Q: What does r²SCAN give for Br substituting for Cl in Sr2CrO4Cl (space group Pbcm) (1 in 4) (remark: doubtful: it includes the strain energy of another functional's geometry)?
A: The energy of substitution is 0.4 eV.

Q: What does optB88-vdW give for Br incorporated on the Te sublattice (Br_Te) in cubic Ca3CTe (space group Pm-3m, No. 221) (1 of 7 replaced) (remark: doubtful: it includes the strain energy of another functional's geometry)?
A: The energy of substitution is 0.7 eV.

Task: estimate the r2SCAN+D3(BJ)-ATM result for N incorporated on the S sublattice (N_S) (site 3 of 3) in trigonal W2S3Se (space group P3m1, No. 156) (1 of 12 replaced).
Answer: energy of substitution 1.7 eV

Q: What does r²SCAN give for Sb substituting for Ge in SnGe (space group P63mc) (1 in 18) (remark: doubtful)?
A: The energy of substitution is 0.5 eV.

Task: estimate the PBE result for In incorporated on the Sn sublattice (In_Sn) in cubic PbSnNb6 (space group Pm-3, No. 200) (1 of 4 replaced) (remark: doubtful: it includes the strain energy of another functional's geometry).
Answer: energy of substitution 0.7 eV

Q: What does r2SCAN+D3(BJ) give for Sb incorporated on the Zr sublattice (Sb_Zr) in orthorhombic SnTiZr2N4Cl4 (space group Fmm2, No. 42) (1 of 6 replaced) (remark: doubtful: it includes the strain energy of another functional's geometry)?
A: The energy of substitution is 6.3 eV.

Task: estimate the r2SCAN+rVV10 result for Br incorporated on the Te sublattice (Br_Te) (site 2 of 4) in trigonal W3TaSe4Te4 (space group P3m1, No. 156) (1 of 12 replaced).
Answer: energy of substitution 0.6 eV

Q: What does PBE give for Cu substituting for Ag in AgCdVO4 (space group Pnma) (1 in 4)?
A: The energy of substitution is 0.0 eV.

Task: estimate the r2SCAN+D3(BJ)-ATM result for La incorporated on the Th sublattice (La_Th) in tetragonal Cu2ThSi2 (space group I4/mmm, No. 139) (1 of 5 replaced).
Answer: energy of substitution -0.2 eV

Task: estimate the optB88-vdW result for Mg incorporated on the Ti sublattice (Mg_Ti) (site 2 of 2) in monoclinic TaTi2HfSi8 (space group Pm, No. 6) (1 of 4 replaced) (remark: doubtful: it includes the strain energy of another functional's geometry).
Answer: energy of substitution 2.7 eV

Q: What does LDA give for Bi substituting for Se in rock-salt PbSe (space group Fm-3m) (1 in 16) (remark: doubtful: it includes the strain energy of another functional's geometry)?
A: The energy of substitution is 2.1 eV.

Task: estimate the PET-OMAD-S (machine-learned potential) result for Bi incorporated on the Si sublattice (Bi_Si) (next to 3 Ge, 2 Si and 5 W) in orthorhombic W3GeSi5 (space group Fmm2, No. 42) (1 of 15 replaced).
Answer: energy of substitution 4.1 eV

Task: estimate the PET-MAD-S 1.6 (machine-learned potential) result for Si incorporated on the Ga sublattice (Si_Ga) (site 2 of 3) in monoclinic GaInN2 (space group Cm, No. 8) (1 of 9 replaced).
Answer: energy of substitution -1.4 eV

Q: What does LDA give for Sb substituting for Ge in GeCSi6 (space group R3) (1 in 4) (remark: doubtful: it includes the strain energy of another functional's geometry)?
A: The energy of substitution is 1.1 eV.

Task: estimate the PBE result for Sn incorporated on the Ga sublattice (Sn_Ga) in cubic GaInPt (space group F-43m, No. 216) (1 of 8 replaced).
Answer: energy of substitution 0.1 eV

Q: What does PET-OMAD-S (machine-learned potential) give for Cd incorporated on the In sublattice (Cd_In) in beta-W-type InNb3 (1 of 8 replaced)?
A: The energy of substitution is 0.7 eV.